Y2Lu2S3O3 (C2, monoclinic) was studied in DFT-PBE (remark: doubtful: the cell and its end members may not have kept one structure), where its energy of mixing ΔE_mix (reference states: YLuO3 and YLuS3, both in space group R32) equals 110.0 meV per atom.